## Na₃AgAu₂C₆ in No. 12
r²SCAN results
average electronic part of the relative permittivity: 4.419
long-wavelength index of refraction (isotropic average): 2.102

## Tl₂SBr₆ in No. 225
DFT-LDA results
average electronic part of the relative permittivity: 8.099
long-wavelength index of refraction (isotropic average): 2.846
birefringence n∥ − n⊥ relative to the optic axis: 0.000